## hydroxylated anatase TiO2(001), with 4.7 terminal OH per nm², surface Ti atom (bonded to 5 O, and to O of the adsorbate; 1.7 Å below the adsorbate-free surface's top heavy atom) beside intact adsorbed MoO2Cl2, coverage 0.78 per nm²
r²SCAN+rVV10 results
remark: the real surface's full reconstruction is left out
minimum bond distance r_min(Ti–O): 1.88 Å
d_max(Ti–O): 2.01 Å
Ti–O bond length to the adsorbate: 2.19 Å